{"formula": "KVP2S7", "sg": "C2", "xc": "DFT (r2SCAN)", "elastic modulus c46 [GPa]": 0.2}
{"formula": "Cs2NaCo(CN)6", "sg": "P21/c", "xc": "DFT (r2SCAN)", "elastic modulus c11 [GPa]": 27.7, "elastic modulus c12 [GPa]": 20.5, "elastic modulus c13 [GPa]": 14.9, "elastic modulus c22 [GPa]": 30.7, "elastic modulus c23 [GPa]": 13.1, "elastic modulus c33 [GPa]": 41.5}
{"formula": "CrF5", "sg": "Pbcm", "xc": "r2SCAN+U+rVV10", "elastic modulus c11 [GPa]": 20.9, "elastic modulus c12 [GPa]": 12.5, "elastic modulus c13 [GPa]": 13.2, "elastic modulus c22 [GPa]": 22.3, "elastic modulus c23 [GPa]": 12.1, "elastic modulus c33 [GPa]": 52.3}
{"formula": "ScMg2Ir", "sg": "Cmcm", "xc": "DFT (r2SCAN)", "elastic modulus c11 [GPa]": 124, "elastic modulus c12 [GPa]": 101, "elastic modulus c13 [GPa]": 58.1, "elastic modulus c22 [GPa]": 108, "elastic modulus c23 [GPa]": 55.7, "elastic modulus c33 [GPa]": 121}
{"formula": "Ti2MnRh3", "sg": "Cmmm", "xc": "DFT (r2SCAN)", "elastic modulus c44 [GPa]": 84.0, "elastic modulus c55 [GPa]": 88.8, "elastic modulus c66 [GPa]": 95.8}
{"formula": "ScPSe3S", "sg": "P-1", "xc": "r2SCAN+rVV10", "elastic modulus c44 [GPa]": 7.2, "elastic modulus c55 [GPa]": 9.2, "elastic modulus c66 [GPa]": 22.6, "elastic modulus c14 [GPa]": 2.1, "elastic modulus c15 [GPa]": -5.5, "elastic modulus c16 [GPa]": -15.4}
{"formula": "TbNi2B2", "sg": "C2/c", "xc": "DFT (r2SCAN)", "elastic modulus c46 [GPa]": -18.6}
{"formula": "SmCuTeS", "sg": "Pbca", "xc": "DFT (r2SCAN)", "elastic modulus c11 [GPa]": 97.7, "elastic modulus c12 [GPa]": 53.1, "elastic modulus c13 [GPa]": 54.3, "elastic modulus c22 [GPa]": 104, "elastic modulus c23 [GPa]": 45.0, "elastic modulus c33 [GPa]": 139}
{"formula": "FeCo2Sn3", "sg": "Pmma", "xc": "DFT (r2SCAN)", "elastic modulus c44 [GPa]": 49.1, "elastic modulus c55 [GPa]": 32.7, "elastic modulus c66 [GPa]": 58.5}
{"formula": "Sr2ErMoO6", "sg": "P21/c", "xc": "r2SCAN+U", "elastic modulus c46 [GPa]": -3.6}
{"formula": "IrB", "sg": "P4/nmm", "xc": "DFT (r2SCAN)", "elastic modulus c11 [GPa]": 511, "elastic modulus c12 [GPa]": 115, "elastic modulus c13 [GPa]": 183, "elastic modulus c33 [GPa]": 608, "elastic modulus c44 [GPa]": 151, "elastic modulus c66 [GPa]": 111}
{"formula": "CaCoRuO6", "sg": "P312", "xc": "r2SCAN+U", "elastic modulus c11 [GPa]": 252, "elastic modulus c12 [GPa]": 132, "elastic modulus c13 [GPa]": 64.4, "elastic modulus c33 [GPa]": 115, "elastic modulus c44 [GPa]": 42.9, "elastic modulus c15 [GPa]": -16.0}